1. bare m-HfO2(001) surface, surface Hf atom (bonded to 4 O, and to Cl of the adsorbate; 0.9 Å below the adsorbate-free surface's top heavy atom) beside reacted SiMe3Cl (split into C3H9Si (on O) and Cl (on Hf)), adsorbed at an areal density of 0.95/nm²: r2SCAN ΔSCF on r2SCAN+rVV10 geometries (remark: its lab check passed, but had no case like this; the surface is metastable, as it has a lower form; other products may be lower; less sure for a transition metal in a compound) ΔEB(Hf 4f7/2) relative to the substrate line 0.00 eV, initial-state contribution to the Hf 4f7/2 core-level shift relative to the substrate peak -0.17 eV, final-state relaxation term in BE(Hf 4f7/2) − BE(substrate Hf 4f7/2) 0.17 eV